{"compound": "6-atom Pd cluster on CH3-terminated Si(111), with one CH3 per top-layer Si atom", "system": "best structure from the search, no reaction with the substrate", "method": "r2SCAN+rVV10", "remark": "this method missed its lab check; may include a change of the surface itself; an atom lies within the surface; includes a change of depth between the clusters; rests on an intact structure that is metastable against reacting with the surface", "fragmentation energy, N → 4 + 2 atoms, both fragments adsorbed [eV]": -7.53}